Simulation summary

K13S2 (R-3) | r2SCAN | density ρ 1.03 g/cm^3 | cohesive energy E_c 1.55 eV/atom
TlPb6S7 (R-3) | PBEsol | enthalpy of formation -0.49 eV/atom